DFT results

Pd2Si (P-62m), indium replacing palladium (InPd), lowest of the nonequivalent sites, elemental-reference or zero-vacancy-energy bounds for the rich limits, equilibrium with other compounds disregarded by r²SCAN (remark: not checked against measurements) => In impurity formation energy in the Pd-rich limit, referenced to bulk In 1.21 eV, In impurity formation energy in the Si-rich limit, referenced to bulk In 0.18 eV